Cu1 Gd1 O2 (No. 166); r²SCAN; crystallographic density Dx: 6.56 g/cm³; energy relative to competing phases: 22 meV atom⁻¹; cohesive energy per atom: 5.90 eV/atom
LiAgAu2Ti2O6 (Cmcm); HSE; theoretical energy gap: 1.96 eV
C3 Si1 (No. 122); r²SCAN; crystallographic density Dx: 3.37 g/cm³; energy relative to competing phases: 491 meV atom⁻¹; cohesive energy per atom: 6.54 eV/atom
LiCuZnAl2Se2S3 (C2221); r²SCAN; volume: 20.4 Å3/atom
Be3 Hf2 Na1 (No. 166); r²SCAN; bulk elastic modulus: 39 GPa
Rh1 Te6 Zr2 (No. 12), neutral Zr vacancy, in the zirconium-rich limit; r²SCAN; ΔEf: 4.63 eV
V2Tc (I4/mmm); r²SCAN; crystallographic density Dx: 8.25 g/cm³; energy relative to competing phases: -13 meV atom⁻¹; cohesive energy per atom: 5.59 eV/atom; DOS at the Fermi level: 0.43 per eV per atom
MgNi2Sn (Fm-3m), (110) surface; PET-MAD; adsorption energy of intact CO from a machine-learned potential, with geometries optimized by the same potential: -1.69 eV
TbCrSi (P4/nmm), elements: metals; r²SCAN; minimum site-exchange energy of two unlike atoms: 2.98 eV
LiNb8O16 (P-1); r2SCANh; net magnetic moment μ: 0.03 Bohr magnetons per atom
Hf3 Lu4 S12 (No. 12); r2SCAN+D4; enthalpy of formation: -2.05 eV/atom
GaAl2N3 (Cmc21); r²SCAN; enthalpy of formation: -1.30 eV/atom